Calculations on a surface O atom (bonded to H and Si, and to Ta of the adsorbate; level with the adsorbate-free surface's top heavy atom) beside the adsorbed product of the step O-TaCl4* + AlMe3 → O-TaMeCl3* + AlMe2Cl (earlier: TaCl5 binds at O-H and loses Cl as HCl) on SiO₂(101) (α-cristobalite, single SiOH: 4.9 nm⁻²) (coverage 0.61 × 10¹⁴ cm⁻²) with r2SCAN on r2SCAN+rVV10 geometries (remark: the product may have lower forms) yield a ground-state QTAIM charge of O of -1.45 e and a q_Bader(O) with the core hole (hole charge included) of -0.87 e.